We ran r2SCAN molecular dynamics on the Al PKA in aluminium nitride (P63mc) (WZ, PKA coordinated by 4 N, 192 atoms, 0 K, recoil ≈3° off a bond axis and away from that neighbor, 67° to a PKA→bonded neighbor vector, 72° to c, impact parameter b = 1.3 Å for Al 4.2 Å downrange, single run, E_PKA = 29.7 eV) and found that its kinetic energy of the primary knock-on atom at 37.07 fs is 0.69 eV, its kinetic energy of the primary knock-on atom at 54.05 fs is 0.03 eV, its kinetic energy of the primary knock-on atom at 81.15 fs is 0.73 eV, its kinetic energy of the primary knock-on atom at 120.1 fs is 0.06 eV, its kinetic energy of the primary knock-on atom at 180.5 fs is 0.15 eV and its kinetic energy of the primary knock-on atom at 271.73 fs is 0.08 eV.

We ran r2SCAN molecular dynamics on the N PKA in trisilicon tetranitride (β-Si3N4, site on a C_3 axis, CN = 3 (Si), 182-atom cell, T = 0 K, E_PKA = 17.2 eV, initial velocity ≈3° from antiparallel to one PKA→neighbor bond, 58° from parallel to a PKA→neighbor bond, 92° from c, impact parameter b = 1.2 Å to N at 2.5 Å along the path, one MD run) and found that its kinetic energy of the primary knock-on atom at 292.62 fs is 0.00 eV.